Calculated properties

formula	case	functional	remark	longitudinal sound speed along c at open circuit [km/s]
B4-type AlN with 25% of its cation sites occupied by Sc, columnar dopant ordering along the c axis	σ = 0, Al36Sc12N48 supercell	LDA	-	9.29
wurtzite GaN with 8.33% Gd on the cation sublattice	film orientation (0001), +1% biaxial strain, Ga44Gd4N48 simulation cell, one quasi-random structure	PBEsol	not checked against measurements	7.07
wurtzite ZnO with Cd on 41.7% of the cation sites	stress-free, one quasi-random Zn28Cd20O48 cell	HSE06	not checked against measurements	5.52
w-AlN	(0001) layer biaxially strained by -3%	r2SCAN	not checked against measurements	11.91